{"formula": "Ni4Pt", "sg": "I4/m", "xc": "r²SCAN + spin-orbit coupling", "orbital contribution to the Ni magnetic moment with spins oriented along the c axis [μB]": 0.040, "orbital contribution to the Pt magnetic moment with spins oriented along the c axis [μB]": 0.119, "μ_orb of Ni (spins ∥ a) [μB]": 0.037, "μ_orb of Pt (spins ∥ a) [μB]": 0.118}